Computed values

Compound & Case & Functional & Remark & Result \\
\hline
gaseous Fe(dmap)2 & dmap: 1-dimethylamino-2-propoxo & ωB97M(2)//PBE0-D3(BJ) & a ground state's spin is unsure & energy of the triplet relative to the quintet -18.0 kJ/mol; energy of the broken-symmetry singlet relative to the quintet 26.9 kJ/mol \\
gaseous ReCl3 & - & PBE0-D3(BJ) & a ground state's spin is unsure & energy of the triplet relative to the quintet 26.6 kJ/mol; energy of the broken-symmetry singlet relative to the quintet 57.4 kJ/mol \\
gaseous Fe(Me-amd)2 & Me-amd: N,N'-dimethylacetamidinato & ωB97M-V//PBE0-D3(BJ) & a ground state's spin is unsure & energy of the triplet relative to the quintet 15.2 kJ/mol; energy of the broken-symmetry singlet relative to the quintet 73.2 kJ/mol \\
gaseous WCl2 & - & ωB97M(2)//PBE0-D3(BJ) & a ground state's spin is unsure & energy of the triplet relative to the quintet 9.5 kJ/mol; energy of the broken-symmetry singlet relative to the quintet 45.5 kJ/mol \\
gaseous Fe(acnac)2 & acnac: 4-methylamino-3-penten-2-onato & ωB97M-V//PBE0-D3(BJ) & - & energy of the triplet relative to the quintet 32.6 kJ/mol \\
gaseous Co(mmp)3 & mmp: 1-methoxy-2-methyl-2-propoxo & r2SCAN-D4//PBE0-D3(BJ) & a ground state's spin is unsure & energy of the triplet relative to the quintet 4.5 kJ/mol; energy of the broken-symmetry singlet relative to the quintet 33.1 kJ/mol \\
gaseous Fe(iPr-fmd)2 & iPr-fmd: N,N'-diisopropylformamidinato & PBE0-D3(BJ) & - & energy of the triplet relative to the quintet 48.2 kJ/mol \\
gaseous Co(dmamp)3 & dmamp: 1-dimethylamino-2-methyl-2-propoxo & r2SCAN-D4//PBE0-D3(BJ) & a ground state's spin is unsure & energy of the triplet relative to the quintet 9.3 kJ/mol; energy of the broken-symmetry singlet relative to the quintet 41.5 kJ/mol \\
gaseous ReBr3 & - & ωB97M(2)//PBE0-D3(BJ) & - & energy of the triplet relative to the quintet 21.6 kJ/mol; energy of the broken-symmetry singlet relative to the quintet 54.8 kJ/mol \\
gaseous Fe(nacnac)2 & nacnac: N,N'-dimethyl-2,4-pentanediiminato & ωB97M-V//PBE0-D3(BJ) & a ground state's spin is unsure & energy of the triplet relative to the quintet 28.4 kJ/mol; energy of the broken-symmetry singlet relative to the quintet 72.7 kJ/mol \\